Calculated properties

Compound  Case  Functional  Remark  Harmonic wavenumber [cm-1]
Q³ α-cristobalite SiO₂(101) surface (4.9 SiOH nm⁻²)  band of the bend of OH bonded to Si (the lower in wavenumber of 2 such; one mode per cell) at the reacting site after the step O-HfCl3* + iPrOH → O-HfCl2(OiPr)* + HCl (earlier: HfCl4 binds at O-H and loses Cl as HCl), 1.6 nm² cell  r2SCAN+rVV10  such values missed their lab check in r2SCAN+rVV10; the product may have lower forms  871